DFT results

According to r2SCAN+rVV10, As3Ba2Mn2Sb [Imm2] has a mass density of 5.75 g/cm³, a signed distance to the hull of all other phases (positive above) of 14 meV per atom and a cohesive energy Ec of 3.89 eV/atom.